Computed values

transition-state theory on HSE06-D3(BJ)//r2SCAN+rVV10 gives the reaction MoCl5 → MoCl4* + Cl* at a full inhibitor layer of trimethoxy(propyl)silane (bound by Si(nPr)(OMe)3 + H* → SiC5H13O2* + CH4O; 2.5 per nm²) on a-HfO2 slab with 6.7 surface OH per nm² (cell footprint 1.19 nm², gas pressure set to 10 Pa) (remark: not checked against measurements; a product has no bond to the surface, and might desorb; a surface atom is drawn up, over an unknown barrier; from a constrained structure, not a true saddle; its electronic state is in doubt; one patch of a glass that a learned potential made; with estimated vibrations) a base-10 logarithm of the per-site net rate in s⁻¹ at 250 °C, assuming no competing reactions of -6.9, a base-10 logarithm of the per-site net rate in s⁻¹ at 400 °C, assuming no competing reactions of -5.8 and a base-10 logarithm of the per-site net rate in s⁻¹ at 550 °C, assuming no competing reactions of -5.1.
transition-state theory on rev-vdW-DF2//r2SCAN+rVV10 predicts that the reaction [C4H9S]* + Ru(EtCp)(NC4H4) → EtCp* + [C4H9S]Ru(NC4H4) (Ru(EtCp)(NC4H4) = (ethylcyclopentadienyl)(pyrrolyl)ruthenium) at a full inhibitor layer of butanethiol (bound by BuSH → C4H9S* + ½ H2; 5.6 per nm²) on clean (100) surface of TiN (cell footprint 1.78 nm², gas pressure set to 10 Pa) (remark: not checked against measurements; from a constrained structure, not a true saddle; its electronic state is in doubt; the final products' energy is unknown; the reference layer relaxed to a lower form; with estimated vibrations) has a base-10 logarithm of the per-site net rate in s⁻¹ at 150 °C, assuming no competing reactions of -100.5, a base-10 logarithm of the per-site net rate in s⁻¹ at 250 °C, assuming no competing reactions of -81.5 and a base-10 logarithm of the per-site net rate in s⁻¹ at 350 °C, assuming no competing reactions of -68.6.